| compound | space group | functional | remark | ω_max(Γ) [cm^-1] |
|---|---|---|---|---|
| CoPdPt6Ni6 | Cm | EAM (force field) | without LO-TO splitting | 285 |
| Ca5Mg4Al | P4/mmm | PET-OMAD-S (machine-learned potential) | without LO-TO splitting | 212 |
| Ti5AgIn4 | P4/mmm | PET-OMat-S (machine-learned potential) | without LO-TO splitting | 226 |
| HfSc2Zn3 | P4/mmm | PET-OMat-S (machine-learned potential) | without LO-TO splitting | 210 |
| VPdGa | P63/mmc | PET-OMat-S (machine-learned potential) | not the ground state; without LO-TO splitting | 226 |
| Zr2N2O | I4/mmm | PBEsol | without LO-TO splitting | 757 |
| C12O12Ru4S4 | I-43m | rVV10 | without LO-TO splitting | 2065 |
| La2OS2 | P4/nmm | rVV10 | without LO-TO splitting | 463 |
| Au2In3Sb2 | Fmm2 | SevenNet-0 (machine-learned potential) | doubtful: it relaxed to a cell whose proportions differ from the given one's by over 8%; without LO-TO splitting | 116 |
| Ta2AuAl | I4/mmm | PBEsol | without LO-TO splitting | 313 |
| Ti4ReCo | Cmmm | MACE-MPA-0 (machine-learned potential) | without LO-TO splitting | 270 |
| Zr2Sc4FeAs2 | Amm2 | SevenNet-0 (machine-learned potential) | doubtful: it relaxed to a cell whose proportions differ from the given one's by over 8%; without LO-TO splitting | 217 |
| Ca2HfFeO6 | Fm-3m | PBEsol | without LO-TO splitting | 887 |
| Ta2V2Cr7FeMo4 | I-42m | SevenNet-l3i5 (machine-learned potential) | without LO-TO splitting | 311 |
| Co5Cu | P-6m2 | PET-OMat-S (machine-learned potential) | without LO-TO splitting | 275 |
| MgZn5Se6 | P-62m | PET-OMat-S (machine-learned potential) | without LO-TO splitting | 301 |
| FeCoPd6 | P4/mmm | PBEsol | without LO-TO splitting | 230 |
| L10 FePt | P4/mmm | PBEsol | without LO-TO splitting | 239 |
| La4LuZr3Bi2Sb2 | C2 | PET-OMat-S (machine-learned potential) | without LO-TO splitting | 177 |
| BAl2N2As | P3m1 | PET-OMAD-S (machine-learned potential) | without LO-TO splitting | 900 |
| Al4W2Mo3 | P-3m1 | PET-OMAD-S (machine-learned potential) | without LO-TO splitting | 358 |
| CoAgCuAl | Pmmm | EAM (force field) | doubtful: it relaxed to a cell whose proportions differ from the given one's by over 8%; without LO-TO splitting | 289 |
| TlVBr6 | F-43m | PET-OMat-S (machine-learned potential) | without LO-TO splitting | 214 |
| GaSeF | P63mc | PBEsol | without LO-TO splitting | 300 |
| Lu2Cu2SrPbS6 | Amm2 | PBEsol | without LO-TO splitting | 305 |
| AmNTe | P4/nmm | r2SCAN+D3(BJ) | doubtful; without LO-TO splitting | 488 |
| Ta3Co4Ge4 | Immm | PET-OMat-S (machine-learned potential) | without LO-TO splitting | 324 |
| InGaNAs | Cm | PET-OMat-S (machine-learned potential) | without LO-TO splitting | 510 |
| Co3IrGe4 | C2/m | SevenNet-0 (machine-learned potential) | without LO-TO splitting | 273 |
| NbAg2 | P6/mmm | MACE-MPA-0 (machine-learned potential) | without LO-TO splitting | 171 |
| Ti7Ni6 | R-3m | PBEsol | without LO-TO splitting | 361 |
| RbBe4As3 | P4/mmm | PET-OMAD-S (machine-learned potential) | without LO-TO splitting | 543 |